Within optB88-vdW, the tin carbide SnC (space group #216) (same cell size and shape as TiC) (remark: doubtful: the pseudopotential, basis or grid may have caused an error) is found to have a calculated direct band gap of 3.194 eV.